compound & symmetry & theory & result \\
\hline
Cs2KBiCl6 & P21/c & r2SCAN+rVV10 & net moment 0.00 μB/atom \\
LaInS2 & R-3m & r2SCAN+rVV10 & energy of formation -1.62 eV/atom \\
RbInCl2F2 & P4/mmm & r2SCAN+rVV10, averaged at 300 K & mean hole mass 1.39 mₑ \\
Si: the Si(001) surface with 1 C, 1 Ge and 1 H added, structure 6aadfc & - & PBEsol & energy from the start -4.12 eV \\